Simulation summary

When the breaking of the Ge-H bond by aqueous HF2⁻ in germanium modeled as the cluster Ge(GeH3)F2-H (3 further explicit waters, etchant at 1 mol/L, associative path) is calculated with r2SCAN-D4/SMD//B3LYP-D4 (remark: this method missed its lab check; no saddle was found, so a constrained structure stands in for it), the Gibbs energy of the first transition state relative to the separated reactants (Ge-F forms, 25 °C) is 28.0 kJ/mol.